First-principles data

formula & space group & system & functional & strain-induced change in total energy [meV per atom] & direction-averaged in-plane stress σip (positive for tension) [GPa] \\
\hline
Ti3Hf2N5 & C2/m & -0.8% biaxial strain in the (001) plane & SevenNet-0 (machine-learned potential) & 1.861 & -3.489 \\